Ga diffusion along the Σ11 (113)[1-10] symmetric tilt grain boundary in fcc Cu
functional: r2SCAN
remark: this method missed its lab check
Q along [1-10] (formation + migration): 1.27 eV
Q along [33-2] (formation + migration): 1.75 eV
minimum activation energy over directions, referenced to bulk diffusion: -0.60 eV
Q_gb − Q_v + E_seg (minimum over directions, E_seg < 0 for segregation): -0.71 eV

diffusive transport of copper along the Σ3[1-10](111) symmetric tilt GB in rhodium (fcc)
functional: RPBE
remark: the same calculation in r2SCAN missed its lab check
Q along [1-10] (formation + migration): 2.90 eV
Q along [11-2] (formation + migration): 2.90 eV
minimum activation energy over directions, referenced to bulk diffusion: -0.32 eV
Q_gb − Q_v + E_seg (minimum over directions, E_seg < 0 for segregation): -0.41 eV

Zr diffusion along the Σ3 (111)[1-10] symmetric tilt grain boundary in fcc Al
functional: r2SCAN
remark: this method missed its lab check
Q along [1-10] (formation + migration): 1.91 eV
Q along [11-2] (formation + migration): 1.91 eV
minimum activation energy over directions, referenced to bulk diffusion: 0.00 eV
Q_gb − Q_v + E_seg (minimum over directions, E_seg < 0 for segregation): -0.23 eV

Si diffusion along the Σ3 (110) twist grain boundary in bcc Mo
functional: PBEsol
remark: the same calculation in r2SCAN missed its lab check
Q along [1-12] (formation + migration): 3.70 eV
Q along [1-1-1] (formation + migration): 3.70 eV
minimum activation energy over directions, referenced to bulk diffusion: -0.38 eV
Q_gb − Q_v + E_seg (minimum over directions, E_seg < 0 for segregation): -0.48 eV